| Crystal | Symmetry | System | Method | Remark | Result |
|---|---|---|---|---|---|
| bixbyite In2O3 | Ia-3 | Mg on In's site next to a vacancy of O, charge +1, on the In site with 6 O at 2.13 to 2.23 Å | r²SCAN | such values missed their lab check, which had only other elements | initial-state In 3d BE shift vs. pristine bulk (one atom, 2.8 Å from defect center) 0.61 eV; initial-state In 3d BE shift vs. pristine bulk (one atom at 3.3 Å from the defect center, lower-valued of 2 distinct environments there) 0.77 eV; initial-state In 3d core-level binding energy shift relative to the pristine crystal for an atom 3.3 Å from the defect center (higher value of 2 inequivalent site types at that distance) 0.88 eV; initial-state In 3d BE shift vs. pristine bulk (one atom, 3.6 Å from defect center) 0.27 eV; initial-state In 3d BE shift vs. pristine bulk (one atom, 4.0 Å from defect center) 0.20 eV; initial-state In 3d BE shift vs. pristine bulk (one atom, 4.1 Å from defect center) 0.11 eV |
| gaseous CF2ClCF2Cl | - | name: 1,2-dichlorotetrafluoroethane | B2GP-PLYP-D3(BJ)//ωB97X-D3(BJ) | not checked against measurements; DFT may falsely share the charge between the ion's pieces | adiabatic ionization energy (the cation is much stretched) 11.48 eV |
| a-HfO2/a-InGaZn4O7 stack | - | O atom (bonded to 2 Zn at 2.02 to 2.04 Å and 2 Hf at 2.11 to 2.20 Å; 0.6 Å into the amorphous InGaZn4O7 from the interface) in a stack | PBEsol ΔSCF on HSE06 geometries | atoms' shifts narrowly missed their lab check; one small model of the interface | ΔBE(O 1s) vs. the amorphous InGaZn4O7 interior mean -0.07 eV; O 1s binding energy shift without final-state screening, measured from the average line inside the amorphous InGaZn4O7 -0.29 eV; final-state contribution to the O 1s core-level shift relative to the mean line inside the amorphous InGaZn4O7 0.22 eV |
| Al | Fm-3m | randomly placed interstitial H atoms, 12.0 per 100 lattice sites | GGA-PBEsol | - | theoretical density 2.69 g/cc; relative volume difference from the pristine crystal with the same number of sites (uncertain by 0.5 percentage points or more) 3.1 % |